DFT results

Formula, Space group, Case, Functional, Remark, Result
wolframite-type FeMoO4(001), -, 9.8 Å thick, HSE06 hybrid DFT, "doubtful: the cells may be in different spin or electronic states, so their differences needn't come from the stated change", ionisation energy 6.53 eV
ordered Cd0.8Hg0.2Se0.2Te0.8, #8, -, r2SCAN meta-GGA, -, mean atomic volume 34.0 A^3/atom
Ir3InAl2, #123, "substitutional Si impurity at the In site (Si_In), 1 of 4 replaced", DFT-LDA, doubtful, electronic DOS in a window of about ±0.4 eV centered on the Fermi energy 0.246 states/eV per atom
Mg4Pt3(0001), #166, 21.2 Å thick, DFT (PBEsol), -, calculated VBM–CBM gap 0.00 eV